DFT results

With HSE06 hybrid DFT, we obtain for Cu3Mo4O12 [R-3] a sizes of the largest moments within atomic spheres (Mo) of 0.96 μB and a sizes of the largest moments within atomic spheres (Cu) of 0.61 μB.